{"compound": "HfO2(-111) (monoclinic, chlorinated, terminal Cl 2.3/nm², bridging Cl 6.9/nm²)", "system": "RuO4 adsorbed, surface cell area 1.31 nm², p = 10 Pa", "method": "transition-state theory on ωB97M-V//r²SCAN+rVV10", "remark": "not checked against measurements; includes the strain of a crowded layer", "log10 of the equilibrium site occupancy (fraction of sites) by the intact molecule at 250 °C, neglecting reactions": -8.2}
{"compound": "clean ruthenium (0001) surface", "system": "tricarbonyl(trimethylenemethane)ruthenium adsorbed on a full inhibitor layer of acetone (bound by acetone → C3H5O* + ½ H2; 4.4 per nm²), surface cell area 1.57 nm², p = 10 Pa", "method": "transition-state theory on optB88-vdW//r²SCAN+rVV10", "remark": "not checked against measurements; it binds more strongly between the inhibitors; rates may be too high at low temperature; with estimated vibrations", "log10 of the equilibrium site occupancy (fraction of sites) by the intact molecule at 250 °C, neglecting reactions": -6.3}
{"compound": "methyl-terminated amorphous SiO2 with residual OH (2.8 Si-CH3 and 1.4 OH per nm²), a model of SiOCH", "system": "Si(NCO)4 adsorbed on a full inhibitor layer of (dimethylamino)trimethylsilane (bound by SiMe3(NMe2) + H* → SiC3H9* + C2H7N; 0.7 per nm²), surface cell area 1.45 nm², p = 10 Pa", "method": "transition-state theory on ωB97M-V//r²SCAN+rVV10", "remark": "not checked against measurements; one patch of a glass that a learned potential made; the slab may have a lower form; with estimated vibrations", "log10 of the equilibrium site occupancy (fraction of sites) by the intact molecule at 250 °C, neglecting reactions": -6.8}
{"compound": "bare TiN(100) slab", "system": "(ethylcyclopentadienyl)(pyrrolyl)ruthenium adsorbed on a full inhibitor layer of butanethiol (bound by BuSH → C4H9S* + ½ H2; 5.6 per nm²), less one molecule per cell,, surface cell area 1.78 nm², p = 10 Pa", "method": "transition-state theory on rev-vdW-DF2//r²SCAN+rVV10", "remark": "not checked against measurements; the reference layer relaxed to a lower form; with estimated vibrations", "log10 of the equilibrium site occupancy (fraction of sites) by the intact molecule at 250 °C, neglecting reactions": -10.3}
{"compound": "clean tungsten (110) surface", "system": "WF6 adsorbed on a full inhibitor layer of bis(dimethylamino)dimethylsilane (bound by SiMe2(NMe2)2 → SiC4H12N* + C2H6N*; 1.3 per nm²), less one molecule per cell,, surface cell area 1.48 nm², p = 10 Pa", "method": "transition-state theory on r²SCAN+rVV10", "remark": "not checked against measurements; with estimated vibrations", "log10 of the equilibrium site occupancy (fraction of sites) by the intact molecule at 400 °C, neglecting reactions": 0.0}